DFT results

## CaBiInBr6 [P-31c, #163]
r2SCAN+rVV10 results
mean Bader charge on calcium atoms: 1.56 e
mean Bader charge on bismuth atoms: 1.53 e
mean Bader charge on indium atoms: 0.79 e
mean Bader charge on bromine atoms: -0.65 e